DFT results

With DFT-HSE06, we obtain for Ga3Al4P6Sb in R3m a theoretical band-gap energy of 0.48 eV.

Calculations on CaSbO3 in C2/m with mTASK yield a conduction-band effective mass of 0.40 m_e.

With DFT-PBEsol, we obtain for Sc3InGaN5 in Imm2 a conduction-band effective mass of 0.30 m_e.

With DFT-PBEsol, we obtain for orthorhombic In₄Al₃Sb₄As₃ in Imm2, No. 44 a formation energy of -0.13 eV per atom.

With DFT-PBEsol, we obtain for tetragonal CrNi₆Sb in P4/mmm, No. 123 a volume of 11.6 Å³/atom.

With r2SCAN+D3(BJ), we obtain for tetragonal Li₂Bi₂ZrO₄Se₂ in I4/mmm, No. 139 a formation energy of -1.89 eV per atom.

Calculations on rhombohedral LiH₃N₃C₃O₃Cl in R3m, No. 160 with MACE-MPA-0 (machine-learned potential) yield a formation energy of -1.00 eV per atom.

Calculations on tetragonal Ni₈Cd in I4/mmm, No. 139 with DFT-PBEsol yield a volume of 11.2 Å³/atom.

With HSE06@PBE, we obtain for trigonal rubidium hexafluoroplatinate(IV) in P3̄m1, No. 164 a theoretical band-gap energy of 4.82 eV.

With DFT-r2SCAN, we obtain for orthorhombic Zr₄FeN₂ in Cmcm, No. 63 (AFM, alternating (001) planes) (remark: doubtful: it includes the strain energy of another functional's geometry) an energy relative to the ferromagnetically initialized state of 4.85 meV per Fe atom.

With MACE-MPA-0 (machine-learned potential), we obtain for tetragonal Y₅SbBi₄ in I4/m, No. 87 a lowest optical phonon frequency at Γ (imaginary shown as negative) of 49.65 cm⁻¹.

With DFT (LDA), we obtain for CoPt3Ni4 in Imm2 (+2% biaxial strain in the (100) plane) a density of states N(E) averaged over approximately E_F ± 0.2 eV of 1.497 states/eV per atom, a spin polarization ratio near the Fermi energy of -47.16 % and a largest local spin magnetic moment μ_spin of 1.789 μB.